An In atom (neighbours O at 2.11, 2.17, 2.21 and 2.43 Å; H at 1.74 Å; nearest metal Ga at 3.09 Å; 1.74 Å from the defect) at an O vacancy with one H 2.5 Å away (charge -1; as H on metal; the missing O was bonded to 3 In and 1 Ga; the metals nearest to the vacant site are Ga at 1.6 Å, In at 2.1 Å, In at 2.2 Å, In at 2.4 Å and In at 3.6 Å) in amorphous oxide with a metal composition of In:Ga:Zn = 10:1:1 was studied in HSE06 on r²SCAN geometries (remark: such values missed their lab check, which had only other elements; a learned potential made the glass; the structure isn't a minimum in HSE06; metals trap two of the electrons, and in HSE06 such forms are almost never as stable as charge +1), where its indium-115 quadrupolar coupling C_Q equals -403 MHz and its electric field gradient asymmetry parameter equals 0.84.
Within r2SCAN meta-GGA, an In atom (bonded to 6 O at 2.13 to 2.28 Å) (the lower in coupling of 2 such) in amorphous InZnO_x (In/Zn = 5/1) (non-defective cell, melt-quench realization 5) (remark: such values missed their lab check, which had only other elements; a learned potential made the glass) is found to have an indium-115 quadrupolar coupling C_Q of 52 MHz and an electric field gradient asymmetry parameter of 0.62.
An In atom (bonded to 5 O at 2.04 to 2.17 Å) in amorphous oxide with a metal composition of In:Ga:Zn = 1:3:2 (non-defective cell, melt-quench realization 6) was studied in HSE06 on r²SCAN geometries (remark: such values missed their lab check, which had only other elements; a learned potential made the glass), where its indium-115 quadrupolar coupling C_Q equals 301 MHz.
An In atom (bonded to 5 O; 3.81 Å from the defect) at an O vacancy holding two H (charge 0; as two H on metals; the missing O was bonded to 3 In and 1 Zn; nearest metals Zn at 1.9 Å, In at 2.1 Å, In at 2.2 Å, In at 2.8 Å and In at 3.0 Å) in amorphous InZnO_x (In/Zn = 1/1) was studied in LAK on r²SCAN geometries (remark: such values missed their lab check, which had only other elements; a learned potential made the glass), where its indium-115 quadrupolar coupling C_Q equals -193 MHz.
Within r2SCAN meta-GGA, an In atom (bonded to 6 O; 2.97 Å from the defect) at interstitial H (charge -1; as H on metal; nearest metals In at 1.9 Å, In at 2.0 Å, Zn at 2.5 Å, Zn at 2.8 Å and In at 3.0 Å) in amorphous InZnO_x (In/Zn = 2/1) (remark: such values missed their lab check, which had only other elements; a learned potential made the glass; usually not the lowest form at this charge) is found to have an indium-115 quadrupolar coupling C_Q of 202 MHz and an electric field gradient asymmetry parameter of 0.79.
An In atom (bonded to 5 O at 2.08 to 2.15 Å) in amorphous oxide with a metal composition of In:Ga:Zn = 5:1:6 (non-defective cell, melt-quench realization 5) was studied in HSE06 on r²SCAN geometries (remark: such values missed their lab check, which had only other elements; a learned potential made the glass), where its indium-115 quadrupolar coupling C_Q equals 257 MHz.
An In atom (with a share of the trapped electrons; neighbours O at 2.14, 2.23, 2.42 and 2.47 Å; nearest metal Zn at 2.71 Å; 4.24 Å from the defect) at interstitial H (charge -1; as a hydroxyl; nearest metals Ga at 2.4 Å, Zn at 2.5 Å, Ga at 2.8 Å, In at 2.8 Å and Zn at 3.0 Å) in amorphous In-Ga-Zn oxide (In:Ga:Zn = 1:4:1) was studied in LAK on r²SCAN geometries (remark: such values missed their lab check, which had only other elements; a learned potential made the glass; metals trap two of the electrons, and in HSE06 such forms are almost never as stable as charge +1), where its indium-115 quadrupolar coupling C_Q equals -366 MHz and its electric field gradient asymmetry parameter equals 0.37.
Within HSE06 on r²SCAN geometries, an In atom (bonded to 5 O at 2.04 to 2.27 Å) in amorphous oxide with a metal composition of In:Ga:Zn = 3:2:1 (non-defective cell, melt-quench realization 7) (remark: such values missed their lab check, which had only other elements; a learned potential made the glass) is found to have an indium-115 quadrupolar coupling C_Q of -264 MHz.
An In atom (with a share of the trapped electrons; neighbours O at 2.08, 2.14, 2.23 and 2.28 Å; nearest metal In at 2.76 Å; 2.11 Å from the defect) at an O vacancy with one H 3.6 Å away (charge -1; as H on metal; the missing O was bonded to 2 In and 1 Zn; the metals nearest to the vacant site are In at 1.6 Å, In at 2.1 Å, In at 2.2 Å, Zn at 2.6 Å and Zn at 3.1 Å) in amorphous In-Ga-Zn oxide (In:Ga:Zn = 3:1:1) was studied in LAK on r²SCAN geometries (remark: such values missed their lab check, which had only other elements; a learned potential made the glass; it may ionize in a larger cell; metals trap two of the electrons, and in HSE06 such forms are almost never as stable as charge +1), where its indium-115 quadrupolar coupling C_Q equals -255 MHz and its electric field gradient asymmetry parameter equals 0.06.
Within LAK on r²SCAN geometries, an In atom (bonded to 6 O; 2.97 Å from the defect) at an O vacancy holding one H (charge -1; as H on metal; the missing O was bonded to 3 Ga; nearest metals Ga at 2.0 Å, Ga at 2.0 Å, Ga at 2.6 Å, In at 3.2 Å and Ga at 3.3 Å) in amorphous InGaO_x (In/Ga = 1/2) (remark: such values missed their lab check, which had only other elements; a learned potential made the glass; metals trap two of the electrons, and in HSE06 such forms are almost never as stable as charge +1) is found to have an indium-115 quadrupolar coupling C_Q of -346 MHz.
An In atom (bonded to 5 O at 2.05 to 2.30 Å) in amorphous In-Ga oxide (In:Ga = 3:1) (defect-free, quenched sample 6) was studied in r2SCAN meta-GGA (remark: such values missed their lab check, which had only other elements; a learned potential made the glass; the sign means little, as η is near 1), where its indium-115 quadrupolar coupling C_Q equals -268 MHz and its electric field gradient asymmetry parameter equals 0.95.
Within LAK on r²SCAN geometries, an In atom (bonded to 6 O; to 5 O without the defect; 3.48 Å from the defect) at an O vacancy (charge +2; the missing O was bonded to 3 In and 1 Zn; nearest metals In at 2.0 Å, Zn at 2.3 Å, In at 2.4 Å, In at 2.7 Å and In at 3.5 Å) in amorphous InZnO_x (In/Zn = 1/3) (remark: such values missed their lab check, which had only other elements; a learned potential made the glass; includes a lasting rearrangement of the glass) is found to have an indium-115 quadrupolar coupling C_Q of -232 MHz.
Within r2SCAN meta-GGA, an In atom (bonded to 6 O at 2.10 to 2.38 Å) in amorphous InGaO_x (In/Ga = 2/1) (non-defective cell, melt-quench realization 4) (remark: such values missed their lab check, which had only other elements; a learned potential made the glass) is found to have an indium-115 quadrupolar coupling C_Q of -168 MHz and an electric field gradient asymmetry parameter of 0.64.
An In atom (bonded to 6 O at 2.01 to 2.56 Å) in amorphous InGaO_x (In/Ga = 1/1) (non-defective cell, melt-quench realization 7) was studied in r2SCAN meta-GGA (remark: such values missed their lab check, which had only other elements; a learned potential made the glass), where its indium-115 quadrupolar coupling C_Q equals -500 MHz and its electric field gradient asymmetry parameter equals 0.11.
Within LAK on r²SCAN geometries, an In atom (bonded to 5 O; 2.81 Å from the defect) at an O vacancy holding two H (charge +2; as one H on metal and a hydroxyl; the missing O was bonded to 1 In, 1 Ga and 2 Zn; nearest metals Zn at 2.0 Å, Zn at 2.0 Å, In at 2.2 Å, Ga at 2.4 Å and Zn at 3.4 Å) in amorphous oxide with a metal composition of In:Ga:Zn = 1:1:2 (remark: such values missed their lab check, which had only other elements; a learned potential made the glass) is found to have an indium-115 quadrupolar coupling C_Q of -286 MHz.
An In atom (bonded to 6 O; to 5 O without the defect; 2.86 Å from the defect) at interstitial H (charge -1; as a hydroxyl; nearest metals Ga at 2.4 Å, Ga at 2.8 Å, Zn at 2.8 Å, In at 2.9 Å and In at 3.1 Å) in amorphous oxide with a metal composition of In:Ga:Zn = 2:3:1 was studied in r2SCAN meta-GGA (remark: such values missed their lab check, which had only other elements; a learned potential made the glass; it may ionize in a larger cell; metals trap two of the electrons, and in HSE06 such forms are almost never as stable as charge +1; includes a lasting rearrangement of the glass), where its indium-115 quadrupolar coupling C_Q equals 84 MHz and its electric field gradient asymmetry parameter equals 0.60.
Within HSE06 on r²SCAN geometries, an In atom (bonded to 6 O; 3.71 Å from the defect) at an O vacancy (charge 0; the missing O was bonded to 3 Ga; nearest metals Ga at 1.4 Å, Ga at 1.6 Å, Ga at 2.8 Å, Ga at 3.2 Å and Ga at 3.4 Å) in amorphous InGaO_x (In/Ga = 1/5) (remark: such values missed their lab check, which had only other elements; a learned potential made the glass) is found to have an indium-115 quadrupolar coupling C_Q of 113 MHz.
An In atom (bonded to 4 O; 3.86 Å from the defect) at interstitial H (charge -1; as a hydroxyl; nearest metals Zn at 2.6 Å, Ga at 2.7 Å, In at 2.7 Å, In at 2.7 Å and Zn at 3.1 Å) in amorphous oxide with a metal composition of In:Ga:Zn = 2:1:1 was studied in HSE06 on r²SCAN geometries (remark: such values missed their lab check, which had only other elements; a learned potential made the glass; it may ionize in a larger cell; metals trap two of the electrons, and in HSE06 such forms are almost never as stable as charge +1), where its indium-115 quadrupolar coupling C_Q equals 166 MHz.
An In atom (bonded to 5 O; 2.55 Å from the defect) at interstitial H (charge +1; as a hydroxyl; nearest metals In at 2.5 Å, In at 2.6 Å, Ga at 2.6 Å, Zn at 2.7 Å and In at 2.7 Å) in amorphous oxide with a metal composition of In:Ga:Zn = 2:1:3 was studied in r2SCAN meta-GGA (remark: such values missed their lab check, which had only other elements; a learned potential made the glass), where its indium-115 quadrupolar coupling C_Q equals 252 MHz and its electric field gradient asymmetry parameter equals 0.67.
Within LAK on r²SCAN geometries, an In atom (with a share of the trapped electrons; neighbours O at 2.14, 2.21, 2.25, 2.35 and 2.48 Å; nearest metal In at 2.84 Å; 2.5 Å from the defect) at interstitial H (charge -1; as a hydroxyl; nearest metals In at 2.5 Å, In at 2.5 Å, Zn at 2.5 Å, In at 2.6 Å and In at 2.7 Å) in amorphous oxide with a metal composition of In:Ga:Zn = 5:1:3 (remark: such values missed their lab check, which had only other elements; a learned potential made the glass; it may ionize in a larger cell; metals trap two of the electrons, and in HSE06 such forms are almost never as stable as charge +1; includes a lasting rearrangement of the glass) is found to have an indium-115 quadrupolar coupling C_Q of -155 MHz and an electric field gradient asymmetry parameter of 0.66.
Within LAK on r²SCAN geometries, an In atom (neighbours O at 2.03, 2.06, 2.10, 2.17 and 2.36 Å; nearest metal Zn at 3.00 Å; 1.95 Å from the defect) at an O vacancy (charge +2; the missing O was bonded to 2 In and 2 Zn; nearest metals Zn at 1.9 Å, In at 1.9 Å, Zn at 2.0 Å, In at 2.5 Å and Zn at 3.0 Å) in amorphous InZnO_x (In/Zn = 1/2) (remark: such values missed their lab check, which had only other elements; a learned potential made the glass) is found to have an indium-115 quadrupolar coupling C_Q of 253 MHz and an electric field gradient asymmetry parameter of 0.82.
Within HSE06 on r²SCAN geometries, an In atom (bonded to 5 O at 2.08 to 2.57 Å) in amorphous In-Ga-Zn oxide (In:Ga:Zn = 2:1:2) (defect-free, quenched sample 6) (remark: such values missed their lab check, which had only other elements; a learned potential made the glass; the sign means little, as η is near 1) is found to have an indium-115 quadrupolar coupling C_Q of 262 MHz.
Within LAK on r²SCAN geometries, an In atom (bonded to 6 O; 3.02 Å from the defect) at interstitial H (charge -1; as a hydroxyl; nearest metals In at 2.5 Å, In at 2.6 Å, In at 2.8 Å, In at 2.8 Å and In at 3.0 Å) in glassy In2O3 (remark: such values missed their lab check, which had only other elements; a learned potential made the glass; it may ionize in a larger cell; metals trap two of the electrons, and in HSE06 such forms are almost never as stable as charge +1; includes a lasting rearrangement of the glass) is found to have an indium-115 quadrupolar coupling C_Q of -234 MHz.
Within HSE06 on r²SCAN geometries, an In atom (bonded to 5 O; to 6 O without the defect; 2.41 Å from the defect) at an O vacancy (charge 0; the missing O was bonded to 2 In and 1 Ga; nearest metals Zn at 1.5 Å, Ga at 1.8 Å, In at 2.2 Å, In at 2.4 Å and In at 3.7 Å) in amorphous In-Ga-Zn oxide (In:Ga:Zn = 1:2:1) (remark: such values missed their lab check, which had only other elements; a learned potential made the glass) is found to have an indium-115 quadrupolar coupling C_Q of -59 MHz.